We ran r2SCAN+rVV10 on C₁₇H₁₄Cu₂I₂NP (space group P1̄) and found that its energy separation ΔE to the next valence band is 0.02 eV.

We ran r2SCAN+rVV10 on Na₃LiTe₂ (space group P4̄m2) and found that its energy separation ΔE to the next valence band is 0.00 eV.

We ran DFT-r2SCAN on BaLa₂ZnS₅ (space group I4/mcm) and found that its energy separation ΔE to the next valence band is 0.00 eV.

We ran r2SCAN+rVV10 on C₂₈H₂₈O₂P₂ (space group P1̄) and found that its energy separation ΔE to the next valence band is 0.00 eV.

We ran r2SCAN+rVV10 on Sr₄P₂O (space group Cmce) and found that its energy separation ΔE to the next valence band is 0.00 eV.

When Rb₃PbCl₅ (space group Pnma) is calculated with r2SCAN+rVV10, the energy separation ΔE to the next valence band is 0.00 eV.

We ran DFT-r2SCAN on Ho₅ErN₆ (space group C2/m) and found that its energy separation ΔE to the next valence band is 0.00 eV.

We ran r2SCAN+rVV10 on C₁₄H₁₁NO (space group P2₁) and found that its energy separation ΔE to the next valence band is 0.15 eV.

We ran r2SCAN+rVV10 on C2H6ClN5 (space group P212121) and found that its energy separation ΔE to the next valence band is 0.00 eV.

When Bi(SO₄)F (space group C2/m) is calculated with DFT-r2SCAN, the energy separation ΔE to the next valence band is 0.14 eV.

We ran r2SCAN+rVV10 on Ag14Sn2Te9 (space group P-1) and found that its energy separation ΔE to the next valence band is 0.03 eV.

When Rb₂C₆O₄Br₂·2H₂O (space group P2₁/c) is calculated with r2SCAN+rVV10, the energy separation ΔE to the next valence band is 0.00 eV.

We ran DFT-r2SCAN on Pb3Si2O7 (space group R-3c) and found that its energy separation ΔE to the next valence band is 0.00 eV.

We ran r2SCAN+rVV10 on K₂Tl₂P₂S₆ (space group C2/m) and found that its energy separation ΔE to the next valence band is 0.05 eV.

When CoGeSe (space group P2₁) is calculated with DFT-r2SCAN, the energy separation ΔE to the next valence band is 0.14 eV.

When C₂₁H₁₅NS₂ (space group P1̄) is calculated with r2SCAN+rVV10, the energy separation ΔE to the next valence band is 0.10 eV.

When InAl₂P₃ (space group Cc) is calculated with DFT-r2SCAN, the energy separation ΔE to the next valence band is 0.00 eV.

When BaBiSe₂F (space group P4/nmm) is calculated with r2SCAN+rVV10, the energy separation ΔE to the next valence band is 0.00 eV.

When K₅OI₂Br (space group Immm) is calculated with r2SCAN+rVV10, the energy separation ΔE to the next valence band is 0.34 eV.

We ran DFT-r2SCAN on Na₅LuMo₄O₁₆ (space group I4₁/a) and found that its energy separation ΔE to the next valence band is 0.00 eV.

We ran DFT-r2SCAN on Li₂BaAsP (space group I4mm) and found that its energy separation ΔE to the next valence band is 0.00 eV.

We ran DFT-r2SCAN on Na₄Pm₃SmS₈ (space group R3̄m) and found that its energy separation ΔE to the next valence band is 0.00 eV.

When KCuZnS2 (space group Cmme) is calculated with DFT-r2SCAN, the energy separation ΔE to the next valence band is 0.34 eV.

We ran r2SCAN+rVV10 on C14H18N4O3 (space group P-1) and found that its energy separation ΔE to the next valence band is 0.01 eV.

When Cs3Tl3CdCl8 (space group R-3m) is calculated with r2SCAN+rVV10, the energy separation ΔE to the next valence band is 0.00 eV.

When Ba₄NiO₆ (space group R3̄c) is calculated with r2SCAN+U, the energy separation ΔE to the next valence band is 0.00 eV.

We ran r2SCAN+rVV10 on C₄H₆N₂O₄S (space group P1̄) and found that its energy separation ΔE to the next valence band is 0.00 eV.

We ran r2SCAN+rVV10 on K4Br2ClF (space group Imma) and found that its energy separation ΔE to the next valence band is 0.08 eV.

We ran r2SCAN+rVV10 on CsAuTe (space group Pmma) and found that its energy separation ΔE to the next valence band is 0.33 eV.

When Rb₃VS₄ (space group Pnma) is calculated with r2SCAN+rVV10, the energy separation ΔE to the next valence band is 0.00 eV.

We ran r2SCAN+rVV10 on C₁₄H₁₆O₃ (space group P2₁/m) and found that its energy separation ΔE to the next valence band is 0.15 eV.

We ran DFT-r2SCAN on Na₃Sc₂IrO₆ (space group C2/m) and found that its energy separation ΔE to the next valence band is 0.05 eV.